* amorphous InGaZnO4 (cooled at 270 K/ps), O atom (bonded to 2 Ga and 2 Zn; to 2 Ga and 1 Zn without the defect; 2.56 Å from the defect) at an O vacancy holding one H (charge -1; as H on metal; the missing O was bonded to 1 In and 2 Ga; nearest metals Ga at 1.7 Å, Ga at 1.8 Å, In at 2.5 Å, Ga at 3.4 Å and Zn at 3.4 Å): r2SCAN (remark: not checked against measurements; a learned potential made the glass; metals trap two of the electrons, and in HSE06 such forms are almost never as stable as charge +1; includes a lasting rearrangement of the glass; without the cell's charged background, about 0.2 eV higher per unit of positive charge; with the core hole its sign may differ) initial-state O 1s binding energy relative to the average for oxygen in the defect-free film -0.18 eV, initial-state O 1s core-level binding energy shift relative to the same atom in the defect-free structure 0.23 eV
* the reaction PF3* → PF2* + F* on Co/Si-terminated CoSi(100): RPBE//rev-vdW-DF2 (remark: not checked against measurements) ΔrE for separately adsorbed species 0.31 eV
* Si (#227), silicon recoil atom, PKA bonded to 4 Si, 144-atom supercell, T = 0 K, recoil about 3° off [2̄1̄1̄] and 59° from the direction to a bonded neighbor, impact parameter 0.8 Å with the Si atom 4.4 Å ahead: r²SCAN molecular dynamics peak kinetic energy of any non-PKA atom (6.91 eV recoil) 2.3 eV, peak kinetic energy of any non-PKA atom (8.29 eV recoil) 2.2 eV, peak kinetic energy of any non-PKA atom (9.95 eV recoil) 2.8 eV, peak kinetic energy of any non-PKA atom (10.9 eV recoil) 3.7 eV, peak kinetic energy of any non-PKA atom (11.9 eV recoil) 0.4 eV
* C/ScAl(110), CsCl-type substrate, one adsorbed C atom per cell, surface unit cell of area 128 Å²: r²SCAN + Boltzmann transport (remark: this method missed its lab check on pure metals; the bare face reconstructs in this cell; includes a change of the whole surface's reconstruction) diffuse scattering fraction 1 - p (0 for specular scattering) 0.301, one surface's contribution to (ρ − ρ0)d in a thick film, averaged over all current directions 11.35 μΩ cm nm, (ρ_film − ρ0)·t/2 for a thick film with two identical surfaces, j ∥ [001] 11.35 μΩ cm nm, (ρ_film − ρ0)·t/2 for a thick film with two identical surfaces, j ∥ [11̄0] 11.36 μΩ cm nm, diffuse scattering cross-section per defect, σ_diff 33.3 Å², increase in ρt over the clean surface, normalized to 1 defect per nm² 12.56 μΩ cm nm
* monoclinic Ga₂O₃, point defect Nᵢ, lowest-energy configuration for each charge state: r2SCAN (remark: the supercell may bias an open shell's anisotropy; not checked against measurements) biaxial strain coefficient of the formation energy ((001) plane, tensile strain positive) in charge state +1, Fermi energy at the valence-band maximum -67 meV/%, formation energy change per unit tensile strain under [100] uniaxial stress, q = +1, EF at the valence band maximum -10 meV/%
* CuInP₂S₆ single layer adopting the CuInP₂S₆-type lattice, biaxially strained by -4%, optimized starting from a polar structure, up-polarized: LDA (remark: not checked against measurements) valence-band maximum (VBM) vs. vacuum above the slab -5.586 eV, CBM energy referenced to the top-surface vacuum level -3.814 eV
* monoclinic (P21/c) ZrO2 with Gd on 3.12% of the cation sites, Sc on 3.12% of the cation sites and compensating vacancies on 1.56% of the O sites, stress-free, one quasi-random Zr30GdScO63 cell: r²SCAN+rVV10 lattice parameter β of the monoclinic cell 99.1 deg, volume per cation site 35.21 Å^3
* amorphous In-Ga-Zn oxide (In:Ga:Zn = 3:1:2), In atom (bonded to 6 O; 3.49 Å from the defect) at interstitial H (charge +1; as a hydroxyl; nearest metals Zn at 2.5 Å, In at 2.5 Å, Zn at 2.7 Å, In at 2.8 Å and Ga at 3.5 Å): LAK on r²SCAN geometries (remark: such values missed their lab check, which had only other elements; a learned potential made the glass; includes a lasting rearrangement of the glass; the sign means little, as η is near 1) C_Q(¹¹⁵In) -202 MHz
* hydroxylated monoclinic HfO2(-111), with 2.3 terminal OH and 2.3 bridging OH per nm², reaction O-H* + MoOCl4 → O-MoOCl3* + HCl (first ligand exchange), 1.31 nm² cell: transition-state theory on r²SCAN+rVV10 (remark: this method missed its lab check on barriers; a lower path may exist) log10 k_ads→TS (k in s⁻¹) at 100 °C 5.0, log10 k_ads→TS (k in s⁻¹) at 200 °C 6.6, log10 k_ads→TS (k in s⁻¹) at 300 °C 7.7, log10 k_ads→TS (k in s⁻¹) at 400 °C 8.4
* NbOBr₂ + Br⁺ + 2e⁻ channel in the electron ionization of gas-phase NbOBr₃: PBE0-D3(BJ)//ωB97X-D3(BJ) (remark: not checked against measurements) thermochemical threshold at 0 K 15.56 eV
* Al + P system (two neutral atoms in free space), most stable electronic state found within the spin-unrestricted approach: scalar-relativistic r²SCAN number of excess majority-spin electrons at a distance of 0.15 Å 2, number of excess majority-spin electrons at a distance of 0.2 Å 2, number of excess majority-spin electrons at a distance of 0.25 Å 2, number of excess majority-spin electrons at a distance of 0.35 Å 4, number of excess majority-spin electrons at a distance of 0.4 Å 4, number of excess majority-spin electrons at a distance of 0.45 Å 0.00
* gas-phase abstraction Rh(acac)(cod) + H → Rh(cyclo[CH2CH2CHCHCH2CHCHCH])(acac) + H2, acac: acetylacetonate, cod: 1,5-cyclooctadiene: transition-state theory with Eckart tunneling on r²SCAN-D4//ωB97X-D3(BJ) (remark: not checked against measurements) base-10 logarithm of the limiting high-pressure rate constant k∞ in cm³ molecule⁻¹ s⁻¹ at 100 °C -9.0, base-10 logarithm of the limiting high-pressure rate constant k∞ in cm³ molecule⁻¹ s⁻¹ at 200 °C -9.2, base-10 logarithm of the limiting high-pressure rate constant k∞ in cm³ molecule⁻¹ s⁻¹ at 300 °C -9.3, base-10 logarithm of the limiting high-pressure rate constant k∞ in cm³ molecule⁻¹ s⁻¹ at 400 °C -9.4
* monoclinic HfO₂, space group P21/c, doped with manganese (6.25% of cation sites) and containing 3.12% compensating oxygen vacancies, fully relaxed Hf₃₀Mn₂O₆₂ supercell, one special quasi-random structure: HSE06 (remark: not checked against measurements) mean electronic dielectric constant 4.20
* clean copper (111) surface, reaction HfCp(NMe2)3 → Hf(C5H5)(NMe2)2* + NMe2* (HfCp(NMe2)3 = (cyclopentadienyl)tris(dimethylamido)hafnium) at a full inhibitor layer of diethyl sulfide (bound by Et2S → C4H9S* + ½ H2; 2.7 per nm²), less one molecule per cell,, surface cell area 1.48 nm²: r²SCAN+rVV10 (remark: not checked against measurements; an unconfirmed saddle; the inhibitors move aside, over an unknown barrier) saddle-point energy relative to the isolated reactants 0.19 eV, surface reaction barrier starting from the adsorbed state 1.18 eV, change in transition-state energy due to the inhibitor (inhibited − uninhibited, most favorable site on each) 0.97 eV
* TaSi₂ (#180), neutral point defect Va_Ta, element-rich limits at μi = μi(pure element) or where a vacancy formation energy reaches zero, other compounds neglected: PBEsol on r²SCAN geometries (remark: not checked against measurements) E_f (Ta-rich) 3.29 eV, E_f (Si-rich) 1.54 eV
* wurtzite-type Al₀.₇₅Sc₀.₂₅N containing O at 6.25% of anion sites and charge-balancing cation vacancies at 2.08% of cation sites, fully relaxed Al₃₅Sc₁₂N₄₅O₃ supercell, one special quasi-random structure: HSE06 (remark: not checked against measurements) a-axis length 3.223 Å, unit-cell edge c 4.999 Å
* Pca2₁ ZrO₂, (101) film, equibiaxial strain -2%, single domain, long axis labelled 1, polarization axis labelled 3 with its sense taken from the fluorite parent: r²SCAN+rVV10 (remark: not checked against measurements) stiffness matrix element C44 94 GPa, stiffness matrix element C55 99 GPa, stiffness matrix element C66 140 GPa
* clean Si(001)-2×1, with one P atom in the nearest like top site that isn't bonded to the site, reaction SiH3CH3(g) → SiH2CH3* + H* (dissociative adsorption) at the two atoms of one dimer (bare Si and bare Si), 2.36 nm² cell: rev-vdW-DF2//r²SCAN+rVV10 (remark: not checked against measurements) reactant adsorption energy (negative if bound) -0.56 eV, ΔE_rxn from the separated reactants to the product -2.17 eV
* CHCHCH adsorbed on the Hf/N-terminated HfN(100) surface: rev-vdW-DF2 (remark: the program warned about an electronic state) total net Bader charge summed over the adsorbate atoms -1.55 e, work-function difference between the surface with and without the adsorbate, one adsorbate per 1.03 nm² 0.46 eV, wavenumber of the stiffest harmonic adsorbate mode 2924 1/cm
* wurtzite AlN (P63mc), vacancy of Al next to a vacancy of N, in its lowest form at each charge: DD-r²SCAN (remark: not checked against measurements) algebraically smallest eigenvalue of Pij, the elastic dipole tensor, in the -2 charge state with EF at the valence-band edge (positive if the crystal expands) -12.8 eV, intermediate principal value of the force dipole tensor (elastic dipole, positive for dilation of the crystal) in the -2 charge state, EF at the valence band top 9.9 eV, largest elastic dipole eigenvalue at charge -2, Fermi energy at the valence-band maximum (positive if the lattice expands) 13.0 eV
* Al2CuMg (Cmcm), r2SCAN structure, axes a < c < b: PBEsol ballistic conductance per unit area across the (001) plane 0.674 ×10¹⁵ S/m², ballistic conductance per unit area across the (100) plane 0.627 ×10¹⁵ S/m², ballistic conductance per unit area across the (010) plane 0.497 ×10¹⁵ S/m², ballistic conductance per unit area across the (110) plane 0.625 ×10¹⁵ S/m², ballistic conductance per unit area across the (101) plane 0.676 ×10¹⁵ S/m², ballistic conductance per unit area across the (011) plane 0.647 ×10¹⁵ S/m²
* polar orthorhombic Hf₀.₅Zr₀.₅O₂ with Ce substituting for 6.25% of the cations, uniform switching through the tetragonal structure, (001) film, ε_biax = 0%, one quasirandom Hf₁₅Zr₁₅Ce₂O₆₄ cell: r²SCAN+rVV10 (remark: not checked against measurements) ΔEsw (switching barrier) 53.1 meV per formula unit, ΔE(reversed − initial), same dopant site occupancy 2.9 meV per formula unit, ½ΔP on switching, c-axis component 51.3 μC/cm²
* gas-phase dissociative ionization e⁻ + SiEt2 → SiEt⁺ + C2H5 + 2 e⁻: r²SCAN-D4//ωB97X-D3(BJ) (remark: not checked against measurements) thermochemical threshold at 0 K 9.56 eV
* sinoite (Si₂N₂O), (Va_N–Va_Si) defect complex, charge 0, spin 1/2, about C1 symmetry, nucleus: Si with 2 O at 1.64 to 1.66 Å and 2 N at 1.76 to 1.80 Å, part of the defect, 3.3 Å from the atom with the most spin: HSE06 (remark: the isotropic part lacks core polarization) isotropic ²⁹Si hyperfine parameter A_iso 0.22 MHz, axial component b of the ²⁹Si hyperfine tensor (A∥ = a + 2b) -0.36 MHz
* Zn in place of one Al atom in the top plane of the Al/Sc-terminated Al3Sc(111) surface: rev-vdW-DF2 height of Zn relative to the top atomic plane of the clean surface -0.20 Å, displacement Δr of Zn from its nominal lattice site 0.21 Å, nearest-neighbor Zn–Al distance 2.82 Å, nearest-neighbor Zn–Sc distance 2.90 Å, atoms-in-molecules (AIM) charge of zinc -0.62 e, maximum displacement of the host atoms 0.05 Å
* nitrogen-on-oxygen substitutional defect in amorphous indium-gallium-zinc oxide (In:Ga:Zn molar ratio of 2:1:3), O site, d(Zn–O) = 1.88, 1.92 Å and d(In–O) = 2.04 Å in the defect-free cell: HSE06 (remark: a learned potential made the glass; not checked against measurements, and a related check on crystals missed; one site in one model) O-vacancy filling reaction energy vs. ½N₂ (q_empty = 0, q_filled = -1, EF at CBM, favorable below zero) 1.25 eV, O-vacancy filling reaction energy vs. ½N₂ (q_empty = +2, q_filled = -1, EF at CBM, favorable below zero) 1.03 eV
* Nd/Ta co-substituted rutile TiO₂ (1 Nd and 1 Ta per 8 f.u., each replacing one Ti), lowest-energy configuration found, relaxed to zero stress, space group P1, parent rutile axes with a ≤ b: r²SCAN+rVV10 (remark: this method missed its lab check; functionals give different forms of the rutile cell; the cell is polar, so this may be a frozen ferroelectric's response; undoped rutile TiO2 comes out much too soft) frequency of the soft mode polarized along a 167 1/cm, soft-mode frequency ωs in the b direction 38 1/cm, wavenumber of the soft transverse optical phonon polarised along c 74 1/cm, relative weight of the soft mode in the phonon part of the permittivity (E ∥ a) 0.11, soft-mode dielectric strength normalised to the sum over all polar phonons (E ∥ b) 0.13, relative weight of the soft mode in the phonon part of the permittivity (E ∥ c) 0.19
* reaction CHFClBr⁺(g) → CHFCl(g) + Br⁺(g): ωB97M-V//ωB97X-D3(BJ) (remark: not checked against measurements) D(0 K) 3.72 eV
* non-crystalline Ga-Zn oxide of metal composition Ga:Zn = 5:1, O atom (bonded to 2 Ga and 1 Zn; 3.20 Å from the defect) at interstitial H (charge -1; as a hydroxyl; nearest metals Ga at 2.5 Å, Ga at 2.6 Å, Ga at 2.6 Å, Ga at 2.7 Å and Ga at 2.8 Å): LAK on r²SCAN geometries (remark: such values missed their lab check; a learned potential made the glass; metals trap two of the electrons, and in HSE06 such forms are almost never as stable as charge +1) nuclear quadrupole coupling constant C_Q of ¹⁷O 4.85 MHz
* monoclinic HfO2(010) between TiN(001) electrodes with 7.5 more O per nm², O atom (bonded to 1 Ti at 1.93 Å and 2 Hf at 2.04 to 2.08 Å; 2.1 Å into the monoclinic HfO2(010) from the electrode's outer plane) in a stack: r²SCAN ΔSCF (remark: atoms' shifts narrowly missed their lab check; one small model of the interface; the shift's zero is unsure by a few tenths of an eV) EB − ⟨EB⟩ for O 1s (average taken in monoclinic HfO₂(010), 3–5.5 Å from the metal) -0.69 eV
* aqueous cleavage of the Si-O bond of Si(OH)2F-OSiH3 (a cluster model of SiO2) by water (helped by acetic acid), 3 additional explicit water molecules, 1 M etchant, associative mechanism: LC-ωPBE-D3(BJ)/SMD//B3LYP-D4 (remark: this method missed its lab check) reactant-complex free energy at 25 °C, referenced to the free reactants 9.5 kJ mol⁻¹, Gibbs free energy of the first transition state (Si-O bond formation) relative to the separated reactants at 25 °C 40.8 kJ mol⁻¹, ΔG of the first intermediate (adduct) vs. separated reactants at 25 °C 33.5 kJ mol⁻¹, ΔG(TS2, 2 H transfers) vs. separated reactants at 25 °C 47.5 kJ mol⁻¹, G_rel of intermediate 2 (adduct, 25 °C, reference: reactants at infinite separation) 47.2 kJ mol⁻¹, Gibbs free energy of the third intermediate (adduct) relative to the separated reactants at 25 °C 51.7 kJ mol⁻¹
* β-Si₃N₄ (0001) with surface densities of 6.0 nm⁻² for NH₂ and 6.0 nm⁻² for NH, C atom (in C6H16HfN2; bonded to 3 H and N; one of 2 alike) of the adsorbed product of the step N-H* + N-Hf(NEtMe)3* → (N)2Hf(NEtMe)2* + HNEtMe (earlier: Hf(NEtMe)4 binds at N-H and loses NEtMe as HNEtMe), surface coverage 0.67 nm⁻²: PBEsol ΔSCF on r²SCAN+rVV10 geometries (remark: not checked against measurements; the product may have lower forms) C 1s core-level shift relative to C bonded to 3 H and one N in gas-phase Hf(NEtMe)4 -1.07 eV